First-principles data

## potassium uranium osmium oxide (K2UOs3O12) (space group No. 5)
DFT-r2SCAN results
average K Bader charge: 0.92 e
average U Bader charge: 2.98 e
average Os Bader charge: 2.50 e
average O Bader charge: -1.03 e

## ordered BaBr1.5Cl0.5 (space group No. 224)
r2SCAN + spin-orbit coupling results
SOC-induced split-off energy of the valence band: 0.014 eV
energy separation of the spin-split valence bands: 0.00 meV
valence-band spin-splitting coefficient α: 0.00 eV Å
energy separation of the spin-split conduction bands: 0.00 meV
SOC-induced spin-splitting parameter α (conduction band): 0.00 eV Å

## ZrCu2Sb2O4Se2 (space group No. 139)
DFT-r2SCAN results
principal component of the electric field gradient at the copper site: -0.99 ×10²¹ V/m²
quadrupole asymmetry parameter for copper: 0.00
Cu NQCC (absolute value): 5.28 MHz
highest Cu NQR frequency: 2.64 MHz
principal component of the electric field gradient at the zirconium site: 0.93 ×10²¹ V/m²
quadrupole asymmetry parameter for zirconium: 0.00

## Ba3Sb2P (space group No. 189)
r2SCAN+rVV10 results
K0: 34 GPa

## Sr6SeS5 (space group No. 12)
GW (G0W0@r2SCAN) results
calculated band gap Eg: 4.30 eV

## C10H12ClCuNO4 (space group No. 2)
r2SCAN+rVV10 results
average Bader volume of N: 13.4 Å^3
average Bader volume of H: 6.1 Å^3
average Bader volume of Cu: 9.3 Å^3
average Bader volume of C: 9.0 Å^3
average Bader volume of O: 15.2 Å^3
average Bader volume of Cl: 29.6 Å^3

## TiCoAl (space group Pnma)
DFT-r2SCAN results
ωp: 2.62 eV
root-mean-square Fermi velocity: 2.57 ×10⁵ m/s
ρ·λ: 20.0 ×10⁻¹⁶ Ω m²
min. plasma freq.: 2.25 eV
maximum plasma frequency: 2.91 eV
product of bulk resistivity and mean free path (ρ0λ) along the optimal axis: 16.4 ×10⁻¹⁶ Ω m²

## TiIrS4 (space group P2/m)
r2SCAN+rVV10 results
mean atomic volume: 18.2 Å3/atom

## intermetallic Nb2Ga3 (space group No. 83)
DFT-r2SCAN results
enthalpy of formation: -0.33 eV atom⁻¹

## cesium manganese niobium chloride (Cs2MnNb6Cl18) (space group No. 148)
r2SCAN+U results
calculated lowest direct bandgap: 1.17 eV

## cesium potassium beryllium arsenide (Cs2K2BeAs2) (space group No. 166)
r2SCAN+rVV10 results
Be–As nearest-neighbor distance: 2.07 Å
K–As nearest-neighbor distance: 3.23 Å
Cs–Be nearest-neighbor distance: 3.61 Å

## MgZn2As2O8 (space group No. 14)
r2SCAN shifted to the HSE06 gap results
n(0): 1.69
electronic dielectric constant: 2.87
index of refraction n for 589 nm light: 1.71
static electronic birefringence: 0.036
Δn at 589 nm: 0.038
reciprocal dispersive power: 50

## barium nickel sulfide (BaNiS2) (space group No. 129)
DFT-HSE06 results
conduction-band effective mass: 1.30 m_0

## intermetallic Pt2AgZn3 (space group No. 123)
DFT-r2SCAN results
electronic density of states N(EF) with SO coupling: 0.23 per eV per atom

## DyNi4As2 (space group P42/mnm)
DFT-r2SCAN results
average Bader volume of Dy: 15.0 Å^3
average Bader volume of Ni: 11.8 Å^3
average Bader volume of As: 17.1 Å^3

## ordered Mg0.5Zn0.5WN2 (space group No. 164)
DFT-r2SCAN results
conduction-band effective mass: 0.65 m_0

## intermetallic SrIr2CuGa4 (space group No. 166)
DFT-r2SCAN results
CIELAB lightness L*: 78
a*: 2
CIELAB yellow-blue coordinate b*: 7
CIE 1976 a,b chroma: 7

## intermetallic CaSc5Al3 (space group No. 193)
DFT-r2SCAN results
μ_Al: -0.03 μB

## Na2Ba(SeO3)2 (space group P-1)
DFT-r2SCAN results
electron m* at 4° relative to the a axis: 1.0 m_0
electron effective mass at 3° from the normal to the ac plane: 1.5 m_0
electron effective mass at 4° from c*: 3.5 m_0

## MnGeSe3 (space group No. 11)
r2SCAN+rVV10 results
magnetisation μ0M: 0.36 T
spin polarization at the Fermi level: 56 %

## barium cobalt chloride (Ba2CoCl6) (space group No. 14)
r2SCAN+U+rVV10 shifted to the HSE06 gap results
principal index of refraction at λ = 589 nm with vibration direction 22° from c: 1.83
index of refraction at 57° to the a-axis for a wavelength of 589 nm: 1.84
refractive index at 589 nm for light polarized along b: 1.84

## Mn3Ba5O12F (space group No. 176)
r2SCAN+U shifted to the HSE06 gap results
no(589 nm): 1.94
RI at 589 nm (along c): 1.95

## TlSr2YBr8 (space group P2/m)
r2SCAN+rVV10 results
calculated band gap Eg: 3.72 eV

## ordered Ti3Ga0.5Al0.5 (space group No. 187)
DFT-r2SCAN results
magnetisation μ0M: 0.00 T
spin polarization at the Fermi level: 6 %

## intermetallic Sc5Ru3 (space group No. 123)
DFT-r2SCAN results
imaginary dielectric function ε2 (interband only) at 3 eV: 14
imaginary dielectric function ε2 (interband only) at 5 eV: 11

## Sc2CO (space group Pmmn)
DFT-r2SCAN results
volume-normalised absorption cross-section of a small spherical particle in water over 400–700 nm: 13 μm²/μm³
volume-normalised absorption cross-section of a small spherical particle in water over 700–1350 nm: 4.7 μm²/μm³

## intermetallic DyAuIn (space group No. 189)
DFT-r2SCAN results
imaginary dielectric function ε2 (interband only) at 3 eV: 17
imaginary dielectric function ε2 (interband only) at 5 eV: 5.6

## intermetallic Ba2AlSn3 (space group No. 8)
DFT-r2SCAN results
real part of the dielectric function at 633 nm: 9.6
Im(ε) at 633 nm: 17

## Hg7Ag2P8I6 (space group No. 12)
r2SCAN+rVV10 results
average Bader volume of Ag: 19.5 Å^3
average Bader volume of Hg: 24.4 Å^3
average Bader volume of P: 19.7 Å^3
average Bader volume of I: 38.2 Å^3

## potassium sodium iron oxide (KNa4FeO4) (space group No. 61)
r2SCAN+U shifted to the HSE06 gap results
refractive index na at 589 nm: 1.74
refractive index at 589 nm for light polarized along b: 1.73
RI at 589 nm (along c): 1.75

## intermetallic HfZrCoCu (space group No. 216)
DFT-r2SCAN results
enthalpy of formation: -0.22 eV atom⁻¹

## WPd2Pt3 (space group P2/m)
DFT-r2SCAN results
W 5d contribution to N(EF) in states per eV per W atom: 0.94
Pd 4d contribution to N(EF) in states per eV per Pd atom: 0.60
Pt 5d contribution to N(EF) in states per eV per Pt atom: 0.57